the gas-phase dissociative electron attachment e⁻ + Si(OH)(OEt)3 → Si(OH)(OEt)2⁻ + OEt
functional: B2GP-PLYP-D3(BJ)//ωB97X-D3(BJ)
remark: not checked against measurements; a structure keeps a stray imaginary mode
thermodynamic threshold (T = 0 K): 3.98 eV

m-HfO2(-111) surface with mixed hydroxylation, 2.3 bridging and 2.3 terminal OH per nm², reaction O-H* + O-Hf(NMe2)3* → (O)2Hf(NMe2)2* + HNMe2 (later ligand exchange; following O-H* + Hf(NMe2)4 → O-Hf(NMe2)3* + HNMe2; the grafted Hf is bonded to two O of the surface), in-plane supercell area 1.31 nm²
functional: transition-state theory on rev-vdW-DF2//r²SCAN+rVV10
remark: r2SCAN+rVV10 missed its lab check on barriers; the products lie above the transition state
log10 of k in 1/s for the activated step at a temperature of 100 °C: -1.8
log10 of k in 1/s for the activated step at a temperature of 200 °C: 1.4
log10 of k in 1/s for the activated step at a temperature of 300 °C: 3.5
log10 of k in 1/s for the activated step at a temperature of 400 °C: 5.0

gaseous CF3OH, name: trifluoromethanol
functional: ωB97M-V//ωB97X-D3(BJ)
C 2p weight in the excess-electron MO of the fragmented anion: 31 %
O 2p weight in the excess-electron MO of the fragmented anion: 25 %
C 2s weight in the excess-electron MO of the fragmented anion: 19 %
F 2p weight in the excess-electron MO of the fragmented anion: 16 %
contribution from outside the free atoms' occupied shells to the added electron's orbital in the fragmented anion: 9 %
⟨r²⟩^(1/2) of the extra electron's orbital in the dissociated anion: 1.4 Å

TiN/Al0.67Sc0.33N/TiN stack in short circuit ((0001)-oriented wurtzite film, Ti-terminated (111) electrodes), 8 cation planes thick, ordered alloy with zigzag chains of the rarer cation, rock-salt TiN strained to fit the film, abrupt single-domain model, with 2/3 N added for each outermost cation at its top interface, polarized toward the top interface, planes counted from the interface that the polarization points away from
functional: r²SCAN+rVV10
remark: not checked against measurements; the electrode is strained by up to 5.6%
average Bader charge of the cations in cation plane 7: 2.23 e
average Bader charge of the cations in cation plane 8: 2.20 e

YPt2Si in Pnma, DFT structure at the r2SCAN level, a axis longest and c shortest
functional: r²SCAN with spin–orbit coupling + Boltzmann transport with a constant relaxation time
remark: the same calculation in r2SCAN missed its lab check on Hall coefficients for a constant mean free path
ordinary RH at 295 K (H ∥ a, low-field limit, negative if electron-like): -3.45 ×10⁻¹⁰ m³/C
ordinary Hall coefficient R0 at 295 K in a weak field parallel to b (negative for electron-like carriers): -6.12 ×10⁻¹⁰ m³/C
ordinary Hall coefficient R0 in the low-field limit (T = 295 K, H ∥ c, negative for electrons): -4.40 ×10⁻¹⁰ m³/C
orientationally averaged weak-field ordinary Hall coefficient at 295 K: -4.66 ×10⁻¹⁰ m³/C

gas-phase reaction HMe-amd → CH3NCCH2 + CH3NH2, HMe-amd: N,N'-dimethylacetamidine
functional: PBE0-D3(BJ)
abs(ν_imag) at the TS: 1499 1/cm
carbon-hydrogen distance in the activated complex (bond being broken): 1.541 Å
carbon-nitrogen distance in the activated complex (bond being broken): 1.546 Å
TS N···H distance (bond formation): 1.208 Å

unimolecular decomposition SiFClBr⁻ → F + SiClBr⁻ in vacuum
functional: ωB97M-V//ωB97X-D3(BJ)
remark: not checked against measurements
0 K dissociation energy: 6.27 eV

non-crystalline In–Ga–Zn oxide with [In]:[Ga]:[Zn] = 5:1:6, O atom (bonded to 2 In and 2 Zn; to 2 In and 1 Zn without the defect; 3.82 Å from the defect) at an O vacancy holding one H (charge -1; as H on metal; the missing O was bonded to 2 In and 2 Zn; nearest metals In at 1.6 Å, In at 1.9 Å, In at 2.5 Å, Zn at 2.5 Å and Zn at 2.8 Å)
functional: r2SCAN
remark: not checked against measurements; a learned potential made the glass; it may ionize in a larger cell; metals trap two of the electrons, and in HSE06 such forms are almost never as stable as charge +1; includes a lasting rearrangement of the glass; without the cell's charged background, about 0.2 eV higher per unit of positive charge; with the core hole its sign may differ
O 1s binding energy shift in the initial-state approximation, relative to the O mean in the pristine film: -0.18 eV
ΔEB(O 1s, initial state) with respect to the same site in the defect-free cell: 0.03 eV

gaseous PhCOOH, name: benzoic acid
functional: ωB97M-V//ωB97X-D3(BJ)
remark: not checked against measurements
VDE (anion): 0.40 eV

gas-phase reaction Se(NEtMe)2 → Se(NEtMe) + NEtMe
functional: a collision-limit estimate on PBE0-D3(BJ)
remark: not checked against measurements
log10 of an upper bound on the high-pressure rate constant in s⁻¹ at 200 °C: 2.5
log10 of an upper bound on the high-pressure rate constant in s⁻¹ at 300 °C: 5.6
log10 of an upper bound on the high-pressure rate constant in s⁻¹ at 400 °C: 7.8

missing O atom with F added, near the boundary of amorphous SiO2 on amorphous InGaZnO4 (model 2), 0.4 angstroms inside the SiO2 (amorphous) from interface 1
functional: r2SCAN
remark: one site in one model; one charge is only metastable; the same calculation in HSE06 missed its lab check
thermodynamic transition level ε(0/-1) relative to the valence band maximum of amorphous InGaZnO4: 1.71 eV

water interstitial (H2O or 2 OH) in amorphous In-Ga-Zn oxide of atomic ratio In:Ga:Zn = 1:2:1, at a site beside a void where it rests at charge 0 as two hydroxyls, with O bonded to Ga at 1.83 Å, In at 2.09 Å, and O bonded to In at 2.13 Å, In at 2.28 Å
functional: HSE06
remark: a learned potential made the glass; not checked against measurements, and a related check on crystals missed; one site in one model
energy of two hydroxyls relative to the intact molecule: -0.65 eV